DFT results

Within LC-ωPBE-D3(BJ)/SMD//B3LYP-D4, the aqueous cleavage of the Si-Ge bond of SiF3-Ge(SiH3)3 (a cluster model of SiGe) by F⁻ (3 further explicit waters, etchant at 1 mol/L, associative path) (remark: this method missed its lab check; in ωB97M-V/SMD it lies below a neighboring minimum, so is no barrier from that side) is found to have a ΔG‡ of TS4 (H transfer) measured from the separated reactants at 25 °C of 4.1 kJ/mol.

Mn substituting for Al at the Σ9 (221)[1-10] symmetric tilt grain boundary in CsCl-type RuAl (one solute atom per 0.80 nm²) was studied in RPBE (remark: not checked against measurements; the fracture surfaces are metastable), where its Rice-Wang change in cleavage work per impurity atom (negative when embrittling), impurity at its minimum-energy site on either cleaved surface equals -0.01 eV.

The band of the antisymmetric deformation of CH3 bonded to Si (6 modes per cell) at the reacting site before the step O-SiMe3* + AlMe3 → O-AlMe2* + SiMe4 (earlier: SiMe3(NMe2) binds at O-H and loses NMe2 as HNMe2) on α-cristobalite SiO$_{2}$(101) with a single-silanol density of 4.9 nm⁻² (1.6 nm² supercell) was studied in PBEsol (remark: such values missed their lab check in r2SCAN+rVV10), where its intensity-weighted mean harmonic frequency equals 1388 cm^-1.

Within r²SCAN+rVV10, the reaction OH(surface) + HF(g) → F(surface) + H2O(g) on hydroxylated MgO(111) surface (13.1 bridging OH per nm²) after substitution of 1.1 OH per nm² with F (surface unit cell of 0.92 nm²) (remark: not checked against measurements) is found to have a ΔE$_{r}$ averaged over coverage from 0 to this value of -0.93 eV.

Within r²SCAN ΔSCF on HSE06 geometries, a Hf atom (bonded to 8 O at 2.08 to 2.46 Å; 2.1 Å into the amorphous HfO2 from the SiO2/HfO2 interface nearest the channel's upper face) in a stack of HfO2/SiO2 on Si0.5Ge0.5(001) strained to Si (remark: atoms' shifts narrowly missed their lab check; one small model of the interface; the alloy is an ordered stand-in; a final state kept from drawing electrons into an empty level; the frozen core made Hf's shifts 21% too large in test molecules) is found to have a Hf 4f binding energy shift relative to the average inside the amorphous HfO$_{2}$ of 0.36 eV.

a substrate-free ultrathin film of anatase-type TiO$_{2}$ (parent space group I41/amd, (100) orientation, 8 cation layers) (4 adsorbed NH$_{3}$ per face in a 2×1 cell (72 Å²)) was studied in r²SCAN+rVV10 (remark: not checked against measurements), where its mean cation–anion bond length in cation layer 1 (numbered from the surface, average of the two faces) equals 1.930 Å, its mean cation–anion bond length in cation layer 2 (numbered from the surface, average of the two faces) equals 1.952 Å, its mean cation–anion bond length in cation layer 3 (numbered from the surface, average of the two faces) equals 1.942 Å and its mean cation–anion bond length in cation layer 4 (numbered from the surface, average of the two faces) equals 1.946 Å.

Se$_{O}$ in alpha-gallium(III) oxide [R-3c] was studied in r²SCAN with HSE06 band edges (remark: such peaks were too low in GaN), where its peak emission energy E$_{em}$ for electron capture at charge +1 (if radiative) equals 1.79 eV.

the reaction Ru(C2H5)Cp(CO)* → Ru(C2H5)(CO)* + (Cp)* on Ru(10-11) was studied in r²SCAN+rVV10//rev-vdW-DF2 (remark: the same calculation in rev-vdW-DF2 missed its lab check; a bond is so stretched that an adsorbate may be little more than its pieces; only an estimate, as no saddle converged), where its activation energy (E$_{a}$) relative to the adsorbed reactant state equals 0.12 eV.

Within HSE06 ΔSCF on r²SCAN+rVV10 geometries, a surface Hf atom (bonded to 6 O, and to F of the adsorbate; 1.6 Å below the adsorbate-free surface's top heavy atom) beside reacted WF6 (split into F5H2NW (with NH2 from the slab, on Hf and O) and F (on Hf)) on aminated m-HfO$_{2}$(001) surface with bridging NH$_{2}$ and bridging OH coverages of 3.8 and 3.8 nm⁻², respectively (adsorbate coverage of 0.95 per nm²) (remark: its lab check passed, but had no case like this; the surface is metastable, as it has a lower form; its calibration, in a metal, may not carry over; other products may be lower; less sure for a transition metal in a compound) is found to have a Hf 4f7/2 core-level binding energy (CLBE, from the surface's pre-adsorption vacuum level, aligned to one measured peak) of 21.24 eV.

Within r2SCAN, cubic zinc sulphide (ZnS) [F-43m] (sheared along [11-2] on (111), cell otherwise free to relax) is found to have a minimum eigenvalue of the acoustic tensor at 49% shear strain of 4.3 GPa.

Within r²SCAN+rVV10, a neutral Se atom on As's site in clean (110) surface of AlAs (surface cell area 1.36 nm²) is found to have a mean Se–host bond length ⟨d⟩ at a site in the outermost atomic layer of 2.47 Å, a bond length averaged over all bonds from a second-atomic-layer Se atom to the host lattice of 2.53 Å, a mean distance from Se in the third atomic layer to its bonded host neighbours of 2.56 Å, a mean Se–host nearest-neighbor distance in the fourth atomic layer of 2.55 Å and an average Se–host bond length for Se in the sixth atomic layer of 2.55 Å.

Within LAK on r²SCAN geometries, an O atom (bonded to 2 In and 1 Zn; to 3 In and 1 Zn without the defect; 2.61 Å from the defect) at interstitial H (charge +1; as a hydroxyl; nearest metals In at 2.6 Å, In at 2.7 Å, In at 2.8 Å, In at 2.9 Å and In at 3.0 Å) in amorphous In-Zn oxide (In:Zn = 5:1) (remark: such values missed their lab check; a learned potential made the glass) is found to have a ¹⁷O quadrupole coupling C_Q (eQV_zz/h) of 3.15 MHz.